Calculated properties

one Zn atom on suspended monolayer 1H-MoS₂ where the two S atoms of one column are both exchanged for O; RPBE on r2SCAN+rVV10 geometries (remark: not checked against measurements); trans-sheet penetration energy barrier measured from the as-landed position 5.58 eV
amorphous In-Ga oxide (In:Ga = 3:1), In atom (bonded to 5 O; to 6 O without the defect; 2.45 Å from the defect) at an O vacancy (charge +2; the missing O was bonded to 3 In and 1 Ga; nearest metals In at 2.1 Å, Ga at 2.4 Å, In at 2.5 Å, In at 2.7 Å and Ga at 3.3 Å); r2SCAN (remark: not checked against measurements; a learned potential made the glass; without the cell's charged background, about 0.2 eV higher per unit of positive charge; with the core hole its sign may differ); initial-state In 1s binding energy relative to the average for indium in the defect-free film 0.09 eV; In 1s binding energy shift in the initial-state approximation, relative to the same atom without the defect 0.32 eV
AlGaSb₂ [No. 115], Bi(Ga), ordered alloy, at the chemical-potential limit that minimizes the defect formation energy, μ_Bi = -0.03 eV and μ_Ga = -0.41 eV referenced to the elements; r2SCAN+rVV10 with HSE06 band edges (remark: not checked against measurements); charge-state +2 formation energy (EF at the VB maximum) 0.72 eV; charge-state +1 formation energy (EF at the VB maximum) 0.81 eV; charge-state 0 formation energy (EF at the VB maximum) 1.31 eV; charge-state -1 formation energy (EF at the VB maximum) 3.03 eV; charge-state -2 formation energy (EF at the VB maximum) 4.42 eV; defect formation energy at mid-gap 1.31 eV
diamond (111) slab with every top-layer C capped by a single H, band of the C-H stretch of CH3 bonded to N (3 modes per cell) at the reacting site after the step C-H* + Hf(NMe2)4 → C-Hf(NMe2)3* + HNMe2, slab model with a cell area of 0.9 nm²; r2SCAN+rVV10 (remark: not checked against measurements; the product may have lower forms); per-cell infrared absorption intensity for light polarized normal to the surface 0.2 km/mol
BOC(CF₃)(CHC(CF₃)(O)) adsorbed on the Rh (100) facet; RPBE//rev-vdW-DF2 (remark: the same calculation in rev-vdW-DF2 missed its lab check); formation energy against BH₃(g), H₂O(g), CH₄(g), HF(g) and H₂(g) 9.17 eV
In-Ga-O in the amorphous phase (In:Ga at. ratio 1:5), Ga atom (bonded to 4 O; 3.89 Å from the defect) at an O vacancy (charge +2; the missing O was bonded to 2 In and 2 Ga; nearest metals Ga at 1.7 Å, Ga at 2.2 Å, In at 2.5 Å, In at 2.9 Å and Ga at 3.1 Å); LAK on r2SCAN geometries (remark: such values missed their lab check; a learned potential made the glass; includes a lasting rearrangement of the glass); nuclear quadrupole coupling constant C_Q of ⁷¹Ga 19.5 MHz
amorphous Al₂O₃ on an amorphous InGa₃Zn₂O₈ substrate, added N atom (bonded to 1 H at 1.01 Å and 3 Al at 1.81 to 1.94 Å; 0.8 Å into the amorphous Al2O3 from the interface) at an O vacancy with added NH (charge 0; 0.6 Å into the amorphous Al2O3 from the interface) in a stack; r2SCAN ΔSCF on HSE06 geometries (remark: atoms' shifts narrowly missed their lab check; one small model of the interface; includes a wider rearrangement of the stack); core-level N 1s binding energy (on a scale that puts the mean O 1s line of the amorphous Al2O3 at 531 eV, calibrated to one measured line of each element) 397.24 eV
H-covered Ge(110) surface, apart from the reacting sites, reaction F* + H* → HF(g) (recombinative desorption) at two top atoms that face each other across a trough (Ge-F and Ge-H), 1.36 nm² simulation cell; RPBE//r2SCAN+rVV10 (remark: r2SCAN+rVV10 missed its lab check on barriers; no saddle was found); activation energy 1.61 eV
reaction [As(C₆H₄O₂)(OH)₄]⁻(aq) + C₆H₆O₂(aq) ⇌ [As(C₆H₄O₂)₂(OH)₂]⁻(aq) + 2 H₂O, ligand, in any protonation state: catecholate; r2SCAN-D4/SMD//B3LYP-D4 with no outer waters (remark: not checked against measurements, and ωB97M-V/SMD's mean absolute error on binding constants is 9.3 log units); common logarithm of the reaction equilibrium constant at 25 °C 6.3
amorphous mixed oxide of indium, gallium and zinc in the atomic proportions 1:3:2, Zn atom (bonded to 5 O at 1.96 to 2.20 Å), melt-quench model no. 8, without defects; HSE06 on r2SCAN geometries (remark: such values missed their lab check; a learned potential made the glass); nuclear quadrupole coupling constant C_Q of ⁶⁷Zn -5.6 MHz
elementary step AlH(CH₃)₂Cl* → AlH(CH₃)Cl* + CH₃* over Al/Cu-terminated η2-CuAl(001) with lattice axes ordered b < c < a; rev-vdW-DF2; length of the breaking Al-C bond in the transition state 2.61 Å; ν_imag of the transition state (magnitude, slab frozen) 101 cm⁻¹; q_Bader(ads) at the TS -1.17 e; ZPVE correction to the forward barrier height 0.00 eV
tungsten substituted for silicon at the coincidence interface between silicon-terminated CoSi₂(111) and ruthenium (0001), A = 0.86 nm² per solute, coincidence lattice of 7:13 surface meshes, azimuthal rotation 5.2°, Ru strained by 2% and 2%; PBEsol (remark: the same calculation in r2SCAN missed its lab check; an idealized interface, with no sites tried inside the Ru; the conductor would break within itself first); solute-induced change in the work of separation per solute atom in the Rice-Wang model, solute on the CoSi₂ side after fracture (negative = embrittling) -0.28 eV
Si0.5Ge0.5(100)-(2×1), with one Cl on each dimer atom, C atom (in C4H10AlO; bonded to 3 H and C; one of 2 alike) of reacted AlMe2(OiPr) (split into C4H10AlClO (with Cl from the slab, with no bond to the surface) and CH3 (on Ge)), coverage 0.82 per nm²; PBEsol ΔSCF on r2SCAN+rVV10 geometries (remark: not checked against measurements; one random arrangement of the alloy; other products may be lower); C 1s BE shift from gas-phase Al(CH3)2(OiPr) (reference atom: C bonded to 3 H and C) -0.82 eV
hafnium [No. 194], Mn(Hf); optB86b-vdW on r2SCAN geometries (remark: not checked against measurements); solution energy of Mn relative to bulk Mn 0.73 eV
reaction Ta(CH₃)₃Cl* → Ta(CH₃)₂Cl* + CH₃* on Al-terminated Al₃Ta(110) precovered with 2.9 C₂H₅ per nm², periodic surface cell of 1.4 square nanometres; r2SCAN+rVV10//rev-vdW-DF2 (remark: the same calculation in rev-vdW-DF2 missed its lab check on clean surfaces' barriers; the saddle has no imaginary mode on a rigid slab; the clean surface was searched harder than the layer); change in transition-state energy from the clean surface, with both energies relative to the gas 0.52 eV
zirconium nitride [No. 225], free-standing 3.04 nm thick (111) film, 23-atomic-layer slab, Zr termination on both surfaces, 300 K, current ∥ [10-1]; RPBE on rescaled r2SCAN geometries (remark: not checked against measurements; functionals differ widely on its moments; another spin state competes); width-normalized ballistic conductance at ΔEF = -0.2 eV 21.6 G₀/nm; width-normalized ballistic conductance at ΔEF = -0.1 eV 21.8 G₀/nm; width-normalized ballistic conductance at ΔEF = +0.1 eV 24.7 G₀/nm; width-normalized ballistic conductance at ΔEF = +0.2 eV 26.8 G₀/nm
hydrogen segregated at the Cu(111)∥N-terminated wz-AlN(000-1) coincidence interface, minimum-energy site, areal solute density 1/0.72 nm⁻², commensurate 13:9 surface cells, θ = 13.9°, ε(AlN) = -2.2%, -2.2%; r2SCAN (remark: an idealized interface, with no sites tried inside the AlN); shortest H-N distance from the solute 1.02 Å; atoms-in-molecules (AIM) charge of the H solute atom 0.35 e; hydrogen solute atomic volume from Voronoi analysis 14.3 Å³
bare InAs (110) substrate, surface In atom (bonded to 3 As, and to N of the adsorbate; 0.2 Å below the adsorbate-free surface's top heavy atom) beside the adsorbed product of the step Hf(NMe2)4 → Hf(NMe2)3* + NMe2*, surface coverage 0.64 nm⁻²; r2SCAN ΔSCF on r2SCAN+rVV10 geometries (remark: its lab check passed, but had no case like this; its calibration, in a metal, may not carry over; the product may have lower forms); In 3d5/2 binding energy (referenced to the vacuum level of the adsorbate-free surface, calibrated to one measured line) 448.66 eV
elementary step CH₂CHCHCH₂* → CH₂CHCHCH* + H* at the Hf/N-terminated (100) surface of HfN; rev-vdW-DF2; length of the breaking C-H bond in the transition state 1.81 Å; ν_imag of the transition state (magnitude, slab frozen) 746 cm⁻¹; q_Bader(ads) at the TS -1.37 e; ZPVE correction to the forward barrier height -0.18 eV
Pca2_1 HfO₂ (011) slab in vacuum (8 cation layers), spontaneous polarization along c, (1×2) supercell, 1 O²⁻/74 Å² shifted from the − face to the + face; r2SCAN+rVV10 (remark: not checked against measurements; the bare film is only metastable); surface charge-pair formation energy E_f with respect to the clean film (per pair, negative when favoured) -1.595 eV; shift in bulk-based ionization potential from the bare-slab value (averaged over both surfaces) 0.19 eV
the reaction ZrBr4(g) + 4 SiH4(g) → ZrSi2(s) + 2 SiBr2(g) + 8 H2(g); RPBE//rev-vdW-DF2 (remark: this method missed its lab check, putting depositions too far uphill); electronic energy of reaction 3.37 eV; free energy change of the reaction at 200 °C, 1 bar of each gas 0.34 eV; free energy change of the reaction at 300 °C, 1 bar of each gas -0.23 eV; free energy change of the reaction at 400 °C, 1 bar of each gas -0.81 eV
an extra O atom in amorphous Ru46W28N26, in one cell, at the most stable site, with nearby atoms W 1.95, W 2.11, W 2.15 Å away; r2SCAN (remark: a most stable site has a host atom moved to another place, and a lower one may have been missed; a learned potential made the glass); O vibrational frequency (frozen host, lowest of three modes) 252 cm⁻¹; frequency of the second-lowest of the three oxygen vibrational modes with the host held fixed 452 cm⁻¹; frequency of the highest of three localized O vibrations with the host held fixed 557 cm⁻¹
Hf_i in amorphous Ni₅₀Zr₅₀, seeded in the largest open-volume sites and relaxed, site-averaged; r2SCAN (remark: a learned potential made the glass); Bader charge of Hf at the transition state of the easiest hop 0.75 e; Bader volume of Hf at the saddle point of the lowest-barrier hop 17.9 Å³; Hf magnetic moment at the saddle point of the easiest hop 0 μ_B; nearest-neighbor distance of Hf at the saddle point of the lowest-barrier hop 2.47 Å
amorphous phase of La₂Si₂O₇, reaction La-O + HCl → La-Cl + H-O of one molecule with one La-O bond, reaction at one typical 2.51 Å bond, where the attacked La has 7 O ligands and the departing O binds 1 Si and 2 La at 97° and 136° to that bond; PBE0-D3(BJ) on r2SCAN+rVV10 geometries (remark: a learned potential made the glass); theoretical zone-centre energy gap of the cell prior to the molecule's arrival 6.96 eV
SiH2I adsorbed on Si-terminated Mo3Si(110) precovered with 8.9 Cl per nm², 1.35 nm² cell; optB88-vdW//rev-vdW-DF2 (remark: the same calculation in rev-vdW-DF2 missed its lab check on clean surfaces; the layer rearranges into a higher form than its reference, and a lower one may exist); E_form (ref. SiH₄(g), HI(g), H₂(g)) -0.19 eV
gaseous Hf(OMe)4(CO), name: carbonyltetramethoxohafnium; binary-encounter-Bethe (BEB) theory on G0W0 levels//ωB97X-D3(BJ) (remark: not checked against measurements); total cross section for ionization by electron impact at 10 eV 0.0307 Å²; total cross section for ionization by electron impact at 12 eV 1.14 Å²; total cross section for ionization by electron impact at 15 eV 3.27 Å²; total cross section for ionization by electron impact at 20 eV 8.88 Å²; total cross section for ionization by electron impact at 30 eV 17.3 Å²; total cross section for ionization by electron impact at 50 eV 24.9 Å²
Al(C₂H₅)(CH₃O)* → Al(C₂H₅)* + CH₃O* on D0₂₃ ZrAl₃(110) (Al-terminated); r2SCAN+rVV10//rev-vdW-DF2 (remark: this method puts whole depositions too far uphill); ΔrE for separately adsorbed species 0.05 eV
4H-silicon carbide, (Ga(Si) + Cl(C)) complex, 4H polytype, charge -2, on the C site with 4 Si at 1.88 to 1.90 Å and the Si site with 4 C at 1.88 to 1.89 Å, atom: Ga with 3 C at 1.94 Å and 1 Cl at 2.30 Å, part of the defect; PBEsol ΔSCF on r2SCAN geometries (remark: such values missed their lab check, which had only other elements); Ga 2p XPS chemical shift vs. Ga on the Si site (q = -1) 0.60 eV
In-Ga-O in the amorphous phase (In:Ga at. ratio 1:2), Ga atom (neighbours O at 1.80, 1.81, 1.83 and 1.93 Å; nearest metal Ga at 2.82 Å; 2.68 Å from the defect) at an O vacancy (charge +2; the missing O was bonded to 2 Ga; nearest metals Ga at 1.9 Å, Ga at 2.7 Å, Ga at 2.8 Å, In at 2.8 Å and Ga at 3.1 Å); HSE06 on r2SCAN geometries (remark: such values missed their lab check; a learned potential made the glass); nuclear quadrupole coupling constant C_Q of ⁷¹Ga 25.6 MHz; asymmetry parameter of the nuclear quadrupole interaction 0.26
exchange reaction In(CH₃)Cl₂(g) + Al(CH₃)₃(g) → In(CH₃)₂Cl(g) + Al(CH₃)₂Cl(g); ωB97X-D3(BJ); d(In–C) of the new bond in the first product 2.12 Å; Mayer bond order (MBO) of the newly formed In–C bond in the first product 1.06; In Hirshfeld charge (first product) 0.62 e; new Al–Cl bond length in the second product 2.11 Å; second-product Mayer bond order for the newly created Al–Cl bond 1.14; Hirshfeld charge of the aluminum atom in the second product 0.58 e
In-Zn-O in the amorphous phase (In:Zn at. ratio 5:1), In atom (neighbours O at 2.03, 2.12 and 2.19 Å; H at 1.78 Å; nearest metal Zn at 3.30 Å; 1.78 Å from the defect) at an O vacancy holding one H (charge +1; as H on metal; the missing O was bonded to 4 In; nearest metals In at 2.0 Å, In at 2.4 Å, In at 2.5 Å, In at 2.7 Å and Zn at 3.1 Å); r2SCAN (remark: not checked against measurements; a learned potential made the glass; without the cell's charged background, about 0.2 eV higher per unit of positive charge; with the core hole its sign may differ); initial-state In 1s binding energy relative to the average for indium in the defect-free film 0.66 eV; In 1s binding energy shift in the initial-state approximation, relative to the same atom without the defect 0.31 eV
Mo at the coincidence heterointerface of Cu(111) on Si-terminated 3C-SiC(111), one impurity atom per 0.72 nm², near-coincidence match of 13:9 surface cells, in-plane rotation 13.9°, misfit accommodated by straining SiC -1.4% and -1.4%; PBEsol (remark: the same calculation in r2SCAN missed its lab check; an idealized interface, with no sites tried inside the SiC; the conductor would break within itself first; includes a transfer of charge that parted faces wouldn't have); solute-induced change in the work of separation per solute atom in the Rice-Wang model, solute on the SiC side after fracture (negative = embrittling) 0.77 eV